DFT results

YScO2Se [P21/m, no. 11], Zr replacing Sc (Zr_Sc), optimal growth conditions for forming the defect
functional: r2SCAN with HSE06 band edges
remark: further charges may be stable
formation energy in the +1 charge state with the Fermi level at the valence band maximum: -2.08 eV
formation energy in the 0 charge state with the Fermi level at the valence band maximum: 0.76 eV

BaSiO3 [P212121], K on Ba's site, in the growth that favours it most
functional: r2SCAN with HSE06 band edges
remark: further charges may be stable
formation energy in the +1 charge state with the Fermi level at the valence band maximum: 2.11 eV
formation energy in the 0 charge state with the Fermi level at the valence band maximum: 1.46 eV
formation energy in the -1 charge state with the Fermi level at the valence band maximum: 2.91 eV

Cd3TeS2 [Fdd2], F on Te's site, in the growth that favours it most
functional: r2SCAN+rVV10 with HSE06 band edges
formation energy in the +1 charge state with the Fermi level at the valence band maximum: -0.10 eV
formation energy in the -1 charge state with the Fermi level at the valence band maximum: 2.92 eV

Ag2InGaO4 [P-3m1, no. 164], missing Ag atom (v_Ag), chemical potentials set by the host's decomposition products
functional: r2SCAN with HSE06 band edges
formation energy in the 0 charge state with the Fermi level at the valence band maximum: 2.28 eV
formation energy in the -1 charge state with the Fermi level at the valence band maximum: 2.39 eV